Calculated properties

CaPdCu$_4$ (P$\bar{6}$m2) by DFT-r2SCAN => work of adhesion to sapphire(0001) by r2SCAN 2.16 J/m²